Calculated properties

rev-vdW-DF2 gives NTiW(110) surface (I4_1md, tetragonal) (6.0 Å film) (remark: doubtful: it includes the strain energy of another functional's geometry) a γ_surf of 3.21 J/m^2.
r2SCAN+SOC predicts that the (001) surface of InGa2AlS6 (C2/c) (9.3 Å film) has a γ_surf of 0.50 J/m^2.
vdW-DF3-opt2 predicts that Al5P2Sb3(100) surface (Imm2, orthorhombic) (8.3 Å film) (remark: doubtful: it includes the strain energy of another functional's geometry) has a γ_surf of 0.75 J/m^2.
HSE06 hybrid DFT gives AlCu4Y5(110) surface (P4/mmm, tetragonal) (9.7 Å film) (remark: doubtful: it includes the strain energy of another functional's geometry) a γ_surf of 1.16 J/m^2.